DFT results

r²SCAN predicts that Nb2V3Mo2 (R-3m) has a density of states within about 0.2 eV of the Fermi level of 1.134 states/eV per atom.

HISS gives orthorhombic Ni8Bi2P (Immm) a volume of 13.0 Å³ per atom.

r²SCAN gives Fe5Pt4Ni (Pmmm) (remark: doubtful: it includes the strain energy of another functional's geometry) a formation energy of -0.27 eV per atom.

evGW0@r2SCAN predicts that orthorhombic Cl (Cmce) (at 3 GPa) has a calculated smallest direct gap of 5.962 eV.

LDA predicts that trigonal PbCdSe2 (P3m1) (at 2 GPa) has a hole mass (harmonic mean over directions) of 0.909 m_e.

HSE06 predicts that tetragonal SnCl2F (I4/mmm) (at 4 GPa) has a lattice constant a of 7.198 Å, a lattice constant c of 8.449 Å, a density of 3.166 g/cm³, a mean distance to the nearest neighbour of 2.222 Å, a shortest distance from Cl to its first shell of neighbours of 2.390 Å and a longest distance from Cl to its first shell of neighbours of 2.390 Å.

GGA-PBEsol gives In2SnI4 (C2/m) a volume of 42.8 Å³ per atom.

GGA-PBEsol predicts that tetragonal Np2Rh2Al (P4/mbm) has a formation energy of -0.14 eV per atom.

DD-RSH-CAM predicts that trigonal NaSrRhF6 (P312) (biaxially strained by +1.6% in the (0001) plane) (remark: doubtful: the step to a band edge, which was taken from another method's bands, may not hold here) has a calculated band gap of 9.36 eV.

r²SCAN gives tetragonal Pt2CoNi9 (P4/mmm) (in the Mn2CoNi9 lattice) a calculated band gap of 0.00 eV.

HSE06 predicts that trigonal BeCd5S4Te2 (P3m1) has an electron effective mass of 0.16 electron masses.

GGA-PBEsol predicts that cubic Na2CaGe (Fm-3m) has a lowest optical phonon at the zone centre (negative if imaginary) of 82.38 cm⁻¹.

r2SCAN+SOC gives A15 Ti3Ir (Pm-3n) (+2% uniaxial strain along [001]) a density of states within about 0.2 eV of the Fermi level of 1.221 states/eV per atom, an energy relative to the unstrained cell of 0.786 meV/atom and a uniaxial stress, positive in tension of 1.146 GPa.

MEAM (force field) predicts that tetragonal Fe4Ni5 (I4/mmm) (remark: doubtful: the cell is unstable against strain in DFT) has a bulk modulus of 177 GPa.

HSE06 gives tetragonal Na2MgGeS4 (I-42m) a calculated smallest direct gap of 3.790 eV and a hole mass (harmonic mean over directions) of 1.011 m_e.

LDA predicts that monoclinic Zr2Ti2C3 (C2/m) ([001]–[010] shear strain: +3%) has a density of states within about 0.2 eV of the Fermi level of 0.460 states/eV per atom.